DFT results

Formula	Space group	Functional	Bulk modulus B [GPa]
triclinic V2SiO5	P-1	r2SCAN	159